First-principles data

- near-interface hydrogen interstitial in SiO₂/4H-SiC(11-20), in 4H-SiC at 6.8 Å from interface 1, charge-dependent bonding: 1 C + 1 Si (+1), 4 Si (-1): HSE (remark: one site in one model; a metastable level; this method missed its lab check) thermodynamic transition level ε(+1/0) relative to the 4H-SiC valence band maximum 2.40 eV, +1/0 transition level below the CBM of 4H-SiC 0.73 eV, (+1/0) charge transition level above the a-SiO₂ VBM 4.78 eV, CTL (+1/0) depth below the a-SiO₂ CBM 2.69 eV